{"compound": "PdFe", "space_group": "Pm-3m, No. 221", "system": "on the lattice of CoFe", "method": "EAM (force field)", "G_Hill [GPa]": 90.91, "modulus of elasticity (Hill average) [GPa]": 251.8, "elastic stiffness constant C11 [GPa]": 405.3, "elastic stiffness constant C12 [GPa]": 343.4, "elastic stiffness constant C44 [GPa]": 179.8, "Poisson's ratio from the Hill-averaged bulk and shear moduli": 0.385}